{"compound": "Ga3PAsSb", "space_group": "Imm2", "method": "revPBE", "remark": "doubtful: the gap is so narrow that the bands may be crossed or inverted", "calculated band gap [eV]": 0.0}
{"compound": "ScB2N3", "space_group": "Amm2", "method": "rev-vdW-DF2", "density [g/cm³]": 3.197, "mean distance to the nearest neighbour [Å]": 1.547, "lattice constant a [Å]": 5.307, "lattice constant b [Å]": 2.696, "lattice constant c [Å]": 15.77, "mean distance from the Sc site to its 3 nearest neighbours [Å]": 2.026}
{"compound": "LaScB2O6", "space_group": "R-3", "system": "+1.5% uniaxial strain along [11-20], other dimensions held", "method": "DFT (r2SCAN)", "mean distance to the nearest neighbour [Å]": 1.564, "shortest distance from Sc to its first shell of neighbours [Å]": 2.116, "longest distance from Sc to its first shell of neighbours [Å]": 2.130}
{"compound": "In3BP2As2", "space_group": "Pmm2", "method": "DFT (r2SCAN)", "remark": "doubtful", "mean electron mass [electron masses]": 0.07}